First-principles data

[SevenNet-l3i5 (machine-learned potential)] BaSrHgAs2 (space group P3m1, no. 156), (11-20) face, 9.2 Å thin film: surface energy = 0.24 J/m²
[SevenNet-0+D3(BJ) (machine-learned potential)] In2GaAs3 (space group Cc, no. 9), (0 1 0) face, 19.0 Å thin film: surface energy = 0.66 J/m²
[LDA] TiVSi4 (space group F222, no. 22), (1 1 0) face, 4.1 Å thin film (remark: doubtful: it includes the strain energy of another functional's geometry): surface energy = 2.47 J/m²
[PBEsol] ZrTiN2 (space group P-6m2, no. 187), (11-20) face, 7.6 Å thin film: surface energy = 2.80 J/m²